Simulation summary

[LAK on r2SCAN geometries] In-Ga-O in the amorphous phase (In:Ga at. ratio 1:2), nearest metal to an H on metal at an O vacancy holding two H (charge +2) (remark: such values missed their lab check; a learned potential made the glass; some sites aren't minima in HSE06; some sites include a lasting rearrangement of the glass): size of the quadrupole coupling C_Q of ⁷¹Ga (mean over 8 sites where that is Ga) = 25.5 MHz, size of the quadrupole coupling C_Q of ⁷¹Ga (lowest of 8 sites where that is Ga) = 12.5 MHz, size of the quadrupole coupling C_Q of ⁷¹Ga (highest of 8 sites where that is Ga) = 37.5 MHz, scatter (1σ) of the size of the quadrupole coupling C_Q of ⁷¹Ga (over 8 sites where that is Ga) = 8.1 MHz, size of the quadrupole coupling C_Q of ⁷¹Ga (mean over the 4 sites where it's bonded to 3 O and 1 H) = 22.6 MHz, size of the quadrupole coupling C_Q of ⁷¹Ga (mean over the 4 sites where it's bonded to 4 O and 1 H) = 28.3 MHz